Be2ZnS3 (Fdd2, orthorhombic), absolute temperature 300 K by r²SCAN => median heat-carrier MFP 350 nm, median group velocity vg of the heat carriers 3.7 km s⁻¹, median relaxation time of heat-carrying phonons 66 ps
BiFeSe (Pbca), at 300 K by r²SCAN => median heat-carrier MFP 40 nm, median group velocity vg of the heat carriers 1.6 km s⁻¹, median relaxation time of heat-carrying phonons 24 ps
double perovskite InBa2SbO6, absolute temperature 600 K by r²SCAN => median heat-carrier MFP 3.9 nm, median group velocity vg of the heat carriers 3.0 km s⁻¹, median relaxation time of heat-carrying phonons 1.9 ps
MoO3 (Pc, monoclinic), absolute temperature 600 K by r²SCAN => median heat-carrier MFP 3.7 nm, median group velocity vg of the heat carriers 2.9 km s⁻¹, median relaxation time of heat-carrying phonons 1.3 ps
double perovskite MoCoBa2O6, absolute temperature 600 K by r2SCAN+U => median heat-carrier MFP 11 nm, median group velocity vg of the heat carriers 2.9 km s⁻¹, median relaxation time of heat-carrying phonons 3.8 ps
PbAl2S4 (Cccm), at 300 K by r²SCAN => median heat-carrier MFP 4.1 nm, median group velocity vg of the heat carriers 2.8 km s⁻¹, median relaxation time of heat-carrying phonons 1.4 ps
Cr4ZnCuS8 (F-43m, cubic), absolute temperature 600 K by r²SCAN => median heat-carrier MFP 75 nm, median group velocity vg of the heat carriers 3.0 km s⁻¹, median relaxation time of heat-carrying phonons 23 ps
Cu3VTe2Se2 (Cmm2), at 300 K by r²SCAN => median heat-carrier MFP 97 nm, median group velocity vg of the heat carriers 1.7 km s⁻¹, median relaxation time of heat-carrying phonons 47 ps